Simulation summary

[PET-OMAD-S+D3(BJ) (machine-learned potential)] Al1 Ga1 Li2 O4 [C2/m, No. 12], -3% biaxial strain in the (010) plane: volume = 7.8 Å3/atom